Calculated properties

1. Rb2MoAs2O9 (space group P-1): r²SCAN elastic constant (C11) 45.0 GPa, elastic constant (C12) 13.3 GPa, elastic constant (C13) 29.3 GPa, elastic constant (C22) 44.5 GPa, elastic constant (C23) 13.4 GPa, elastic constant (C33) 73.6 GPa
2. Mg2Pt2In (space group Immm): r²SCAN elastic constant (C11) 225 GPa, elastic constant (C12) 99.0 GPa, elastic constant (C13) 64.9 GPa, elastic constant (C22) 271 GPa, elastic constant (C23) 48.2 GPa, elastic constant (C33) 126 GPa
3. NaCdSbS3 (space group C2/c): r²SCAN elastic constant (C44) 12.8 GPa, elastic constant (C55) 15.1 GPa, elastic constant (C66) 17.1 GPa, elastic constant (C15) -0.1 GPa, elastic constant (C25) -0.5 GPa, elastic constant (C35) 0.6 GPa
4. Zr4IrZn (space group I422): r²SCAN elastic constant (C11) 180 GPa, elastic constant (C12) 125 GPa, elastic constant (C13) 96.8 GPa, elastic constant (C33) 167 GPa, elastic constant (C44) 44.7 GPa, elastic constant (C66) 16.7 GPa